With LDA, we obtain for MoWS2Se2 in Cm (biaxially strained by +1.5% in the (100) plane) a harmonic average of the effective mass of holes over crystal directions of 0.713 m0.

Calculations on the gallium indium nitride GaInN2 in P3m1 with LDA yield a formation enthalpy of -0.38 eV/atom.

With r²SCAN+D3(BJ), we obtain for PbSnBr6 in R3 (remark: doubtful: it includes the strain energy of another functional's geometry) a formation enthalpy of -1.08 eV/atom.

With AM05, we obtain for Cs2AgTaS4 in Fddd a theoretical E_g (direct) of 2.684 eV.

With r2SCAN, we obtain for HgZnAl6 intermetallic in P4/mmm (biaxially strained by +1.2% in the (110) plane) (remark: doubtful) an E(ε) − E(0) of 2.324 meV/atom.

With PBEsol, we obtain for FeCo3Ni in Cm (-1.5% biaxial strain in the (001) plane) a net magnetic moment μ of 1.58 μB per atom.

Calculations on Cd2SbCl in P3m1 with PET-OMat-S (machine-learned potential) (remark: without LO-TO splitting) yield a maximum zone-center phonon frequency (no LO-TO splitting) of 166 1/cm.

With r2SCAN, we obtain for Pd4SiGe3 in P21/m (at 12 GPa) a distance from silicon to the furthest atom in its first coordination sphere of 2.789 angstrom and a (V − V_0)/V_0 of -6.843 %.

Calculations on ZrNbCN in R3m (+2% uniaxial strain along [11-20]) with PET-MAD-S 1.6 (machine-learned potential) yield a volume of 11.9 Å^3/atom.

With MACE-MPA-0+D3(BJ) (machine-learned potential), we obtain for the lead hafnium zirconium oxide Pb2HfZrO6 in P4/mmm (at 9 GPa) a lowest zone-center optical phonon frequency (negative if imaginary) of -117.7 1/cm.

Calculations on KPb2 intermetallic in Fd-3m with TPSS yield a formation enthalpy of -0.12 eV/atom.

With rev-vdW-DF2, we obtain for the lithium indium hafnium oxide LiInHf2O6 in Pmm2 (at 3 GPa) an electron band mass of 0.51 m0.

Calculations on V2S3O10 in C2/c with PBE+U yield a formation enthalpy of -1.95 eV/atom.

Calculations on Ni2CuSn intermetallic in Amm2 (+3.38% [010]/[001] shear strain) with r2SCAN yield a theoretical E_gap of 0.00 eV.

With PBE+U, we obtain for NaV6Cu2O12 in P-3 a volume of 11.2 Å^3/atom.

With PBEsol, we obtain for Al2PAs in Pmm2 a volume of 21.7 Å^3/atom.

Calculations on a free-standing 2D crystal of In2SbCl with HSE06 (remark: doubtful) yield an ionisation energy of 5.19 eV.

With LDA, we obtain for the indium oxide In4O3 in P21/m (remark: doubtful: it includes the strain energy of another functional's geometry) a formation enthalpy of -1.17 eV/atom.

With B3LYP, we obtain for Sn2ZrTiO6 in P4mm a theoretical E_g (direct) of 4.005 eV.

Calculations on GaIn3P2As2 in Cm (+4.5% (001) biaxial strain, out-of-plane dimension fixed) with PBEsol yield an E(ε) − E(0) of 40.61 meV/atom and an average in-plane normal stress (+ tensile, − compressive) of 5.387 GPa.

With TASK, we obtain for K2CuSb in Cmcm (+2% biaxial strain in the (001) plane) a theoretical E_g (direct) of 1.966 eV.

With MACE-MPA-0 (machine-learned potential), we obtain for the magnesium zinc aluminum sulfide MgZnAl4S8 in F-43m a formation enthalpy of -1.10 eV/atom.

With PBE, we obtain for Ca3SSe2 in P3m1 a formation enthalpy of -1.99 eV/atom.

With r2SCAN, we obtain for RuTiCN in P63mc a formation enthalpy of -0.41 eV/atom.